{"compound": "InSn2Sb", "space_group": "I-42d", "method": "r²SCAN+rVV10", "hyperbolic window width ΔE [eV]": 0.00, "chroma in the L*a*b* color space": 0.0, "CIELAB lightness": 73, "a* (+ red, − green)": 0.00, "b*": 0.0, "solar absorptance of a flat surface [%]": 53}
{"compound": "orthorhombic RhTe₂", "space_group": "Pnnm, #58", "method": "r²SCAN", "hyperbolic window width ΔE [eV]": 0.00, "chroma in the L*a*b* color space": 8, "CIELAB lightness": 72, "a* (+ red, − green)": 0.00, "b*": -8, "lowest plasma energy ħω_p over all polarisations [eV]": 3.77}
{"compound": "orthorhombic LiNiSi", "space_group": "Pnma, #62", "method": "r²SCAN", "hyperbolic window width ΔE [eV]": 0.00, "chroma in the L*a*b* color space": 5, "CIELAB lightness": 80, "a* (+ red, − green)": -1, "b*": 5, "lowest plasma energy ħω_p over all polarisations [eV]": 3.91}
{"compound": "hexagonal CoFe₃Ta₂", "space_group": "P6₃/mmc, #194", "method": "r²SCAN", "hyperbolic window width ΔE [eV]": 0.00, "chroma in the L*a*b* color space": 2, "CIELAB lightness": 82, "a* (+ red, − green)": -1, "b*": 2, "lowest plasma energy ħω_p over all polarisations [eV]": 2.88}
{"compound": "tetragonal Ca₃IrLa", "space_group": "P4/mmm, #123", "method": "r²SCAN", "hyperbolic window width ΔE [eV]": 0.00, "chroma in the L*a*b* color space": 7, "CIELAB lightness": 78, "a* (+ red, − green)": 2, "b*": 7, "lowest plasma energy ħω_p over all polarisations [eV]": 2.91}
{"compound": "Ca5Al6", "space_group": "Cmmm", "method": "r²SCAN", "hyperbolic window width ΔE [eV]": 0.31, "chroma in the L*a*b* color space": 9, "CIELAB lightness": 82, "a* (+ red, − green)": -1, "b*": 8, "lowest plasma energy ħω_p over all polarisations [eV]": 2.17}
{"compound": "orthorhombic GeOZr₃", "space_group": "Cmcm, #63", "method": "r²SCAN", "hyperbolic window width ΔE [eV]": 0.00, "chroma in the L*a*b* color space": 7, "CIELAB lightness": 77, "a* (+ red, − green)": -4, "b*": 6, "lowest plasma energy ħω_p over all polarisations [eV]": 2.03}
{"compound": "KLiZnSbP", "space_group": "P4/nmm", "method": "r²SCAN", "hyperbolic window width ΔE [eV]": 1.74, "chroma in the L*a*b* color space": 27, "CIELAB lightness": 59, "a* (+ red, − green)": 26, "b*": 7, "lowest plasma energy ħω_p over all polarisations [eV]": 0.22}
{"compound": "cubic BiMgSe₃Y₃", "space_group": "Pm3̄m, #221", "method": "r²SCAN+rVV10", "hyperbolic window width ΔE [eV]": 0.00, "chroma in the L*a*b* color space": 22, "CIELAB lightness": 41, "a* (+ red, − green)": 10, "b*": -19, "lowest plasma energy ħω_p over all polarisations [eV]": 4.32}
{"compound": "cubic PtTe₃", "space_group": "Ia3̄d, #230", "method": "r²SCAN+rVV10", "hyperbolic window width ΔE [eV]": 0.00, "chroma in the L*a*b* color space": 2, "CIELAB lightness": 88, "a* (+ red, − green)": 0.00, "b*": -1, "lowest plasma energy ħω_p over all polarisations [eV]": 5.19}
{"compound": "rhombohedral Se₂TaTl₃", "space_group": "R3m, #160", "method": "r²SCAN+rVV10", "hyperbolic window width ΔE [eV]": 0.00, "chroma in the L*a*b* color space": 8, "CIELAB lightness": 77, "a* (+ red, − green)": 1, "b*": 8, "lowest plasma energy ħω_p over all polarisations [eV]": 1.74}
{"compound": "rhombohedral Bi₁₇Te₂", "space_group": "R3̄m, #166", "method": "r²SCAN+rVV10", "hyperbolic window width ΔE [eV]": 0.00, "chroma in the L*a*b* color space": 4, "CIELAB lightness": 89, "a* (+ red, − green)": 1, "b*": -4, "lowest plasma energy ħω_p over all polarisations [eV]": 1.61}
{"compound": "tetragonal Se₅Sn₂Y₅", "space_group": "I4/mmm, #139", "method": "r²SCAN", "hyperbolic window width ΔE [eV]": 0.65, "chroma in the L*a*b* color space": 12, "CIELAB lightness": 61, "a* (+ red, − green)": 9, "b*": 8, "lowest plasma energy ħω_p over all polarisations [eV]": 0.41}
{"compound": "IrO2", "space_group": "P42/mnm", "method": "r²SCAN", "hyperbolic window width ΔE [eV]": 0.00, "chroma in the L*a*b* color space": 15, "CIELAB lightness": 45, "a* (+ red, − green)": 15, "b*": -3, "lowest plasma energy ħω_p over all polarisations [eV]": 3.18}
{"compound": "cubic GeTh", "space_group": "Fm3̄m, #225", "method": "r²SCAN", "hyperbolic window width ΔE [eV]": 0.00, "chroma in the L*a*b* color space": 4, "CIELAB lightness": 70, "a* (+ red, − green)": 1, "b*": -3, "lowest plasma energy ħω_p over all polarisations [eV]": 1.70}
{"compound": "cubic La₆O₂₆Sr₂₁", "space_group": "Fm3̄m, #225", "method": "r²SCAN", "hyperbolic window width ΔE [eV]": 0.00, "chroma in the L*a*b* color space": 19, "CIELAB lightness": 28, "a* (+ red, − green)": 15, "b*": -12, "solar absorptance of a flat surface [%]": 74}
{"compound": "Co25Ni4", "space_group": "I-43m", "method": "r²SCAN", "hyperbolic window width ΔE [eV]": 0.00, "chroma in the L*a*b* color space": 3, "CIELAB lightness": 80, "a* (+ red, − green)": 2, "b*": -2, "lowest plasma energy ħω_p over all polarisations [eV]": 5.06}
{"compound": "cubic GeMg₃N", "space_group": "Pm3̄m, #221", "method": "r²SCAN", "hyperbolic window width ΔE [eV]": 0.00, "chroma in the L*a*b* color space": 32, "CIELAB lightness": 49, "a* (+ red, − green)": 31, "b*": -9, "lowest plasma energy ħω_p over all polarisations [eV]": 4.20}
{"compound": "orthorhombic S₄Th₆Zn", "space_group": "Cmcm, #63", "method": "r²SCAN", "hyperbolic window width ΔE [eV]": 0.00, "chroma in the L*a*b* color space": 12, "CIELAB lightness": 83, "a* (+ red, − green)": -1, "b*": 12, "lowest plasma energy ħω_p over all polarisations [eV]": 2.02}
{"compound": "orthorhombic ordered HgSe₀.₇₅S₀.₂₅", "space_group": "Pmn2₁, #31", "method": "r²SCAN+rVV10", "hyperbolic window width ΔE [eV]": 0.00, "chroma in the L*a*b* color space": 1, "CIELAB lightness": 61, "a* (+ red, − green)": -1, "b*": -1, "solar absorptance of a flat surface [%]": 72}
{"compound": "Na4Li8Sn3Sb", "space_group": "R3m", "method": "r²SCAN", "hyperbolic window width ΔE [eV]": 0.24, "chroma in the L*a*b* color space": 8, "CIELAB lightness": 65, "a* (+ red, − green)": 0.00, "b*": -8, "lowest plasma energy ħω_p over all polarisations [eV]": 0.63}
{"compound": "monoclinic Se₁₀Sn₄Y₉", "space_group": "C2/m, #12", "method": "r²SCAN", "hyperbolic window width ΔE [eV]": 0.77, "chroma in the L*a*b* color space": 5, "CIELAB lightness": 59, "a* (+ red, − green)": 0.00, "b*": 5, "lowest plasma energy ħω_p over all polarisations [eV]": 0.28}
{"compound": "tetragonal GaIn₂Mg₅", "space_group": "I4/mcm, #140", "method": "r²SCAN", "hyperbolic window width ΔE [eV]": 0.00, "chroma in the L*a*b* color space": 1, "CIELAB lightness": 93, "a* (+ red, − green)": 0.00, "b*": 1, "lowest plasma energy ħω_p over all polarisations [eV]": 5.46}
{"compound": "orthorhombic CrO₂", "space_group": "Pbcn, #60", "method": "r²SCAN+rVV10", "hyperbolic window width ΔE [eV]": 0.00, "chroma in the L*a*b* color space": 3, "CIELAB lightness": 51, "a* (+ red, − green)": -3, "b*": 0.0, "solar absorptance of a flat surface [%]": 68}
{"compound": "Li11Ga2Al7", "space_group": "R-3m", "method": "r²SCAN", "hyperbolic window width ΔE [eV]": 0.00, "chroma in the L*a*b* color space": 3, "CIELAB lightness": 84, "a* (+ red, − green)": -2, "b*": -3, "lowest plasma energy ħω_p over all polarisations [eV]": 3.80}
{"compound": "infinite-layer LaNiO₂", "method": "r²SCAN", "hyperbolic window width ΔE [eV]": 0.00, "chroma in the L*a*b* color space": 9, "CIELAB lightness": 56, "a* (+ red, − green)": 1, "b*": -9, "solar absorptance of a flat surface [%]": 74}
{"compound": "Er10Pb4C3", "space_group": "I4/mmm", "method": "r²SCAN", "hyperbolic window width ΔE [eV]": 0.00, "chroma in the L*a*b* color space": 4, "CIELAB lightness": 74, "a* (+ red, − green)": -1, "b*": 4, "lowest plasma energy ħω_p over all polarisations [eV]": 1.13}
{"compound": "hexagonal N₆TiW₃", "space_group": "P6₃/mcm, #193", "method": "r²SCAN", "hyperbolic window width ΔE [eV]": 0.00, "chroma in the L*a*b* color space": 6, "CIELAB lightness": 67, "a* (+ red, − green)": -1, "b*": -6, "solar absorptance of a flat surface [%]": 63}
{"compound": "cubic DyInNi₄", "space_group": "F4̄3m, #216", "method": "r²SCAN", "hyperbolic window width ΔE [eV]": 0.00, "chroma in the L*a*b* color space": 5, "CIELAB lightness": 76, "a* (+ red, − green)": 3, "b*": 4, "lowest plasma energy ħω_p over all polarisations [eV]": 3.26}
{"compound": "tetragonal As₄Ta₅", "space_group": "I4/m, #87", "method": "r²SCAN+rVV10", "hyperbolic window width ΔE [eV]": 0.00, "chroma in the L*a*b* color space": 3, "CIELAB lightness": 75, "a* (+ red, − green)": 0.00, "b*": 3, "lowest plasma energy ħω_p over all polarisations [eV]": 2.31}
{"compound": "hexagonal FeO₉ReSr₃V", "space_group": "P6₃mc, #186", "method": "r²SCAN", "hyperbolic window width ΔE [eV]": 0.00, "chroma in the L*a*b* color space": 4, "CIELAB lightness": 46, "a* (+ red, − green)": -4, "b*": 1, "lowest plasma energy ħω_p over all polarisations [eV]": 0.11}
{"compound": "Ca7LaPt2", "space_group": "C2", "method": "r²SCAN", "hyperbolic window width ΔE [eV]": 0.00, "chroma in the L*a*b* color space": 6, "CIELAB lightness": 83, "a* (+ red, − green)": 1, "b*": 6, "lowest plasma energy ħω_p over all polarisations [eV]": 1.85}